{"compound": "BaSi6N8", "space_group": "Imm2", "method": "r²SCAN, Reuss's bound at 300 K", "Reuss bulk modulus K_R at 300 K (r2SCAN) [GPa]": 166.2}
{"compound": "Mn2CoAl2B2", "space_group": "Cmmm", "method": "PBEsol, harmonic", "PBEsol frequency of the lowest zone-center optical mode (imaginary given as negative) [cm⁻¹]": 161, "ω_max(Γ) (PBEsol, no NAC) [cm⁻¹]": 918, "minimum phonon wavenumber over wave vectors that double the unit cell (DFT-PBEsol, negative when imaginary) [cm⁻¹]": 93, "PBEsol frequency of the most unstable phonon mode (negative, or 0 if no mode is unstable) [cm⁻¹]": 0, "ω_max (PBEsol phonons) [cm⁻¹]": 948, "average phonon frequency (PBEsol) [cm⁻¹]": 386}
{"compound": "Ta2Nb3Mo2", "space_group": "R-3m", "system": "(11-20) surface", "method": "r²SCAN", "E_surf [J m-2]": 2.56}
{"compound": "AlZnNa", "space_group": "Pnma", "method": "PBEsol", "shear modulus of elasticity [GPa]": 26, "modulus of elasticity [GPa]": 65}